The tellurium vacancy in sphalerite-type CdTe (charge 0, atom: Cd with 1 Cd at 2.82 Å and 3 Te at 2.99 to 3.14 Å, 2.0 Å from the defect) was studied in r²SCAN (remark: the vacancy's electrons may be shared out unevenly), where its Cd Bader charge q (ground state) equals 0.36 e and its Δq$_{Bader}$(Cd) relative to the pristine bulk equals -0.24 e.
Cd (single atom) / free-standing pristine 1L 1T-HfS$_2$ (at its adsorption site) was studied in r²SCAN+rVV10, where its Bader charge of Cd equals 0.18 e, its Hirshfeld spin moment of Cd equals 0.00 μ_B, its spin moment of the whole cell (N↑ − N↓) equals 0.0 μ_B and its shortest Cd–S distance d$_{min}$ equals 3.28 Å.
Cadmium on a lattice site in W (space group No. 223) (most favorable crystallographically distinct site) was studied in r²SCAN, where its Bader charge on Cd equals -0.41 e, its local magnetic moment on Cd equals 0 μ_B, its defect relaxation volume equals 1.1 Å^3 and its closest Cd-W contact equals 2.85 Å.
isolated Cd atom on substrate-free 1H-WS$_2$ single layer with a same-side S vacancy pair on nearest-neighbour sites of the upper face (landing site when arriving from above) was studied in r²SCAN+rVV10, where its Bader charge of Cd equals 0.30 e, its Hirshfeld spin moment of Cd equals 0.60 μ_B, its spin moment of the whole cell (N↑ − N↓) equals 2 μ_B and its shortest Cd–W distance d$_{min}$ equals 3.03 Å.
Within r²SCAN, cadmium substituting for scandium in Al-Sc compound Al$_3$Sc (space group No. 221) is found to have a Bader charge on Cd of -0.37 e, a local magnetic moment on Cd of 0 μ_B and a closest Cd-Al contact of 2.89 Å.